Computed values

Calculations on (001)-oriented polar orthorhombic Hf0.5Zr0.5O2 (space group Pca2_1) between short-circuited (111)-oriented iridium electrodes (8 cation planes thick, ordered alloy, fcc Ir strained to fit the film, abrupt single-domain model, polarization counted from cubic fluorite) with PBEsol on r2SCAN+rVV10 geometries (remark: the same calculation in HSE06 missed its lab check; the electrode is strained by up to 6.7%) yield an electron Schottky barrier height with polarization pointing away from the interface of 2.50 eV, an n-type Schottky barrier with polarisation pointing towards the interface of 2.60 eV, a p-type SBH (polarization away from the interface) of 1.57 eV and a hole barrier Φh at the interface with positive bound polarization charge of 1.47 eV.